Simulation summary

## fluorinated m-HfO2(-111) slab with 18.3 F atoms per nm² of surface, I atom (bonded to Hf, and to Hf of the surface) of intact adsorbed HfI4, adsorbed at an areal density of 0.76/nm²
r2SCAN+rVV10 results
remark: the surface is metastable, as it has a lower form; at best metastable, as a reacted form is lower; a bond of the surface opens
d(I–Hf): 3.06 Å
I–Hf bond length to the surface: 2.96 Å
height above the topmost non-hydrogen atom of the adsorbate-free surface: 0.7 Å

## As replacing Si at the coincidence interface between Si-terminated NiSi2(111) and Si-terminated 3C-SiC(111), area per solute 1.13 nm², supercell with 9:13 surface cells, rotation angle 13.9°, in-plane strains in SiC of 2.9% and 2.9%
GGA-PBEsol results
remark: the same calculation in r2SCAN missed its lab check; an idealized interface, with no sites tried inside the SiC; the conductor would break within itself first; includes a transfer of charge that parted faces wouldn't have
effect of solute on work of separation, per solute atom, Rice-Wang (positive = cohesion-enhancing, negative = embrittling), SiC-side fracture surface carrying the solute: -1.69 eV

## the product complex of the gas-phase ligand exchange WOF4 + Al(N(CH3)2)3 → WO(N(CH3)2)F3 + Al(N(CH3)2)2F, singlet
PBE0-D3(BJ)//ωB97X-D3(BJ) results
remark: not checked against measurements
enthalpy relative to the separated reactants at 298 K: -216.8 kJ mol⁻¹

## silicon (100)-(2×1) with a single chlorine on each dimer atom, etch step Cl(g) → Cl (on its neighbour Si), with the surface's Si-Si parted (the first reaction of Cl• near the Si-Si dimer bond of (*O)(*Si)(*SiCl)SiCl; O inserted in one of its back bonds), lateral cell area of 1.18 nm²
HSE06-D3(BJ)//r2SCAN+rVV10 with a ωB97M-V cluster correction results
remark: not checked against measurements; without the halogen atom's spin-orbit coupling
energy of the product relative to the separated reactants: -1.37 eV

## a-InGaZnO (In:Ga:Zn = 2:1:1), Ga atom (neighbours O at 1.88, 1.89, 1.99 and 2.23 Å; H at 1.64 Å; nearest metal Zn at 2.93 Å; 1.64 Å from the defect) at an O vacancy with one H 3.7 Å away (charge -1; as H on metal; the missing O was bonded to 1 In, 1 Ga and 1 Zn; the metals nearest to the vacant site are In at 2.2 Å, In at 2.6 Å, Ga at 3.3 Å, Zn at 3.6 Å and Ga at 3.8 Å)
r²SCAN results
remark: such values missed their lab check; a learned potential made the glass; it may ionize in a larger cell; metals trap two of the electrons, and in HSE06 such forms are almost never as stable as charge +1; includes a lasting rearrangement of the glass
⁷¹Ga NMR quadrupolar coupling parameter C_Q: -25.4 MHz
ηQ: 0.66

## α-quartz GeO2 (P3_121, #152), missing O atom, net magnetization 1 μB (q = +1), 0 μB (q = 0), metastable geometry for q = +1
r²SCAN results
remark: one charge is never the lowest (negative U); this method missed its lab check
trap level Et − Ev (+/0): 0.44 eV
trap depth Ec − Et (+/0): 3.77 eV

## a-InGaZnO (In:Ga:Zn = 1:4:1), Ga atom (with a share of the trapped electrons; neighbours O at 1.86, 1.94 and 2.00 Å; nearest metal Ga at 2.49 Å; 2.25 Å from the defect) at an O vacancy (charge 0; the missing O was bonded to 3 Ga; nearest metals Ga at 2.2 Å, Ga at 2.3 Å, Ga at 2.3 Å, Zn at 2.8 Å and Ga at 3.1 Å)
HSE06 on r2SCAN geometries results
remark: such values missed their lab check; a learned potential made the glass; includes a lasting rearrangement of the glass
⁷¹Ga NMR quadrupolar coupling parameter C_Q: -23.0 MHz
ηQ: 0.63

## SiH2OC(CH3)(CHC(CH3)(O)) on Ru(10-11)
rev-vdW-DF2 results
remark: some starts fell apart, so it may be short-lived
Bader net charge Q_ads: -0.66 e
ΔΦ upon adsorption (1 adsorbate per 0.93 nm²): -0.91 eV
highest harmonic vibrational frequency of the adsorbate: 3039 cm⁻¹

## rutile SnO2 (P4_2/mnm, #136), Nb incorporated on the Sn sublattice next to Al incorporated on the Sn sublattice, charge +1, spin 1/2, about Cs symmetry, nucleus: Al with 6 O at 1.90 to 2.17 Å, part of the defect, 2.03 Å from the atom with the most spin
DD-PBE0 on HSE06 geometries results
remark: the isotropic part lacks core polarization
isotropic hyperfine parameter a for ²⁷Al: -16.9 MHz
²⁷Al anisotropic hyperfine constant b (A∥ = a + 2b): 0.99 MHz

## zinc-blende ZnS (F-43m), S on Zn's site, charge +1, Cs but nearly C2v symmetry, local vibrational mode: the highest of 3
r²SCAN results
fractional contribution of the defect's sulfur atom to the kinetic energy of the mode: 0.45
mode localization by kinetic energy fraction on the more strongly participating of 2 S neighbors 2.13 Å from the defect's S: 0.24
mode localization by kinetic energy fraction on the more weakly participating of 2 S neighbors 2.13 Å from the defect's S: 0.23
angle of the mode eigenvector to a ⟨100⟩ axis at the defect's sulfur atom: 1 degrees

## non-crystalline In-Ga oxide of metal composition In:Ga = 2:1, Ga atom (bonded to 4 O; 3.82 Å from the defect) at interstitial H (charge -1; as H on metal; nearest metals In at 1.9 Å, In at 2.0 Å, In at 2.3 Å, Ga at 3.2 Å and In at 3.3 Å)
LAK on r2SCAN geometries results
remark: such values missed their lab check; a learned potential made the glass; usually not the lowest form at this charge
⁷¹Ga NMR quadrupolar coupling parameter C_Q: 12.7 MHz

## bixbyite In2O3, missing In atom next to Mg incorporated on the In sublattice, at In sites with 6 O neighbors (average 2.18 Å) and 6 O neighbors (average 2.19 Å), spin moment 4 μB in the +2 charge state and 3 μB in the +1 charge state
DD-r2SCAN results
remark: the same atoms are lower as another defect; the host also self-traps holes; such values missed their lab check
E_abs for hole photoemission to the valence band from q = +2 (vertical): 2.16 eV